At the optB88-vdW//rev-vdW-DF2 level, the reaction Ru(CF3C(O)CC(CF3)O)(hfac)* → Ru(hfac)* + CF3C(O)CC(CF3)O* on Ru(0001) (hfac: hexafluoroacetylacetonate) (remark: the same calculation in rev-vdW-DF2 missed its lab check; the barrier may be too low, as DFT didn't follow the whole path; DFT didn't follow the whole path) shows an activation barrier from the adsorbed reactant of 1.02 eV.